DFT results

BaZrO₃(110) covered by Sn(100) by r²SCAN+rVV10 with HSE06 band edges (remark: this method failed a lab check: a barrier's change between two metals on one substrate) => electron barrier height 0.846 eV, hole barrier height 3.83 eV